Calculated properties

crystal, symmetry, theory, onset of direct absorption at 1 per μm [eV], computed onset above band gap [eV], onset of direct absorption at 10 per μm [eV], direct absorption at 589 nm [per μm], efficiency of an ideal solar cell 0.5 μm thick by direct absorption [%]
ordered LiHg0.5Cd0.5F3, Cm, r²SCAN shifted to the HSE06 gap, 4.79, 0.31, 5.26, 0.00, 0.0
BeRb2GeCl6, R3m, r²SCAN+rVV10 shifted to the HSE06 gap, 4.65, 0.18, 4.77, 0.00, 0.0